First-principles data

amorphous SiO$_{2}$ bearing 4.1 fluorine atoms per square nanometer, surface F atom (bonded to Si, and to Zr of the adsorbate; 0.5 Å below the adsorbate-free surface's top heavy atom) beside intact adsorbed ZrCl4, 0.69 nm⁻² coverage by PBEsol ΔSCF on r2SCAN+rVV10 geometries (remark: its lab check passed, but had no case like this; one small patch, and a learned potential made the glass; the surface is metastable, as it has a lower form) → core-level F 1s binding energy (from the vacuum level of the adsorbate-free surface, calibrated to one measured line) 693.68 eV
ordered AlSb$_{0.125}$As$_{0.875}$ in F$\bar{4}$3m, #216, B at an interstitial site, ordered alloy by DD-RSH-CAM (remark: a lower state may be missing; this method missed its lab check) → transition level above valence band (+1/-1) 1.36 eV, transition level below conduction band (+1/-1) 0.42 eV
initially bare Si0.5Ge0.5(100), with buckled dimers (p(2×2)), after adsorbing 6.5 HF per nm², reaction HF(g) → HF(surface, split or whole), 1.23 nm² cell by rev-vdW-DF2//r2SCAN+rVV10 (remark: r2SCAN+rVV10 missed its lab check on metals; a rebuilt layer, which a real surface needn't reach; one random arrangement of the alloy) → mean reaction energy (from zero up to this coverage) -1.91 eV, mean reaction energy (from 4.9 per nm² up to this coverage) -1.44 eV
near-interfacial V_O defect with one S atom added, a-Al$_{2}$O$_{3}$ on a-InGaZnO$_{4}$, 0.7 Å into the a-InGaZnO$_{4}$ from interface 2 by TASK (remark: one site in one model; a metastable level in HSE06; the glass itself may hold the carrier; the passivant doesn't stay bonded at the defect; includes a wider rearrangement of the stack; an unsure charge correction; its depth differs with its charge; the same calculation in HSE06 missed its lab check) → transition level above valence band of amorphous InGaZnO4 (+6/+5) 2.43 eV, transition level above valence band of amorphous InGaZnO4 (+5/+4) 0.93 eV
aqueous cleavage of the Si-Si bond of SiH$_{3}$-SiH$_{3}$ (a cluster model of silicon) by F⁻, extra explicit waters: 4, etchant: 1 M, mechanism: associative by DLPNO-CCSD(T)/CBS//B3LYP-D4 plus ωB97M-V/SMD solvation (remark: this method missed its lab check) → Gibbs energy of the product complex relative to the separated reactants (25 °C) -33.6 kJ/mol
C_O with added H near the a-HfO$_{2}$/a-InGaZnO$_{4}$ interface, 1.0 Å into the a-InGaZnO$_{4}$ from interface 2 by DFT-r2SCAN (remark: one site in one model; not checked against measurements) → binding energy (positive if bound) relative to a free H atom (charge 0 before and after) 2.59 eV, binding energy (positive if bound) relative to a free H atom (charge -1 before and after) 3.58 eV
monoclinic HfO$_{2}$ in P2$_{1}$/c, #14, complex formed by a Sc-for-Hf substitution and a Mg-for-Hf substitution, charge 0, spin 1/2, about C1 symmetry, nucleus: O with 1 O at 1.33 Å, 1 Sc at 2.28 Å, 1 Hf at 2.30 Å and 1 Mg at 2.44 Å, with the most spin by DFT-HSE06 → principal ¹⁷O hyperfine value (smallest in size) 31.5 MHz, principal ¹⁷O hyperfine value (middle in size) 34.4 MHz, principal ¹⁷O hyperfine value (largest in size) -202 MHz, core-polarization part of the isotropic ¹⁷O hyperfine coupling 64.6 MHz
bare Rh(111) surface, ordered monolayer of the phosphonic acid C11H25O3P (R-PO(OH)2 → RPO3H* + ½ H2, R = undecyl), 2-molecule cell, 4.6 molecules/nm² by optB88-vdW on rev-vdW-DF2 geometries (remark: not checked against measurements; noisy by about 0.05 eV) → work function of the uncoated surface 5.47 eV
bare (10$\bar{1}$0)-oriented GaN surface, ordered monolayer of the phosphonic acid C6H6F9O3P (R-PO(OH)2 → RPO3H* + H*, R = 1H,1H,2H,2H-perfluorohexyl, H* on a surface anion), 2-molecule cell, 2.43 molecules/nm² by rev-vdW-DF2 (remark: not checked against measurements; protons moved, so the layer isn't quite the equation's product) → reaction energy per molecule (from the uncoated surface and the gas, negative if favourable) -5.46 eV, reaction energy per area (from the uncoated surface and the gas, negative if favourable) -13.3 eV/nm²
the reaction Ir(MeCp)(cod)* → Ir(MeCp)* + cod* on Ir(211) precovered with 7.7 CO per nm², 1.82 nm² cell, cod: 1,5-cyclooctadiene by harmonic transition-state theory on optB88-vdW//rev-vdW-DF2 (remark: the same calculation in rev-vdW-DF2 missed its lab check on clean surfaces' barriers; a lower path may have been missed; DFT didn't follow the whole path; may be too fast, as any rise to the separated fragments isn't counted) → log10 of the forward rate constant in s⁻¹ (200 °C) -3.7, log10 of the forward rate constant in s⁻¹ (300 °C) -0.9, log10 of the forward rate constant in s⁻¹ (400 °C) 1.1, log10 of the reaction probability per collision from the gas (300 °C, if the layer doesn't block it) -7.7
rock-salt MgO, complex formed by a Na-for-Mg substitution and a Li-for-Mg substitution, charge -1, spin 1/2, about Cs symmetry, nucleus: O with 5 Mg at 2.07 to 2.10 Å and 1 Li at 2.14 Å, 3.07 Å from the atom with the most spin, mean of 2 alike by DD-PBE0 on HSE06 geometries (remark: HSE06, which gave the structure, may spread the hole too far) → isotropic ¹⁷O hyperfine coupling a -1.97 MHz, axial ¹⁷O hyperfine coupling b (A∥ = a + 2b) -3.01 MHz, quadrupole coupling eQVzz/h of ¹⁷O -0.59 MHz, net spin on the atom (in its Voronoi cell) 0.016 electrons
reaction NiCp2* → Ni(Cp)* + (Cp)* on Ni(111) by rev-vdW-DF2 (remark: this method puts whole depositions too far uphill) → reaction energy (each species adsorbed separately) -1.81 eV